Computed values

r2SCAN meta-GGA gives BiSc3O7 in Cmcm (at the lattice parameters of Y3BiO7) (remark: doubtful) a m_h* (harmonic average over directions) of 1.588 m_0.